Computed values

## Ag-exchanged B-FER zeolite with 4 Ge
The DFT code (rVV10) results
binding energy of CO: 112 kJ/mol
binding energy of CO2: 55.0 kJ/mol
mass per unit volume: 2.39 g/cm3
Df: 3.2 Å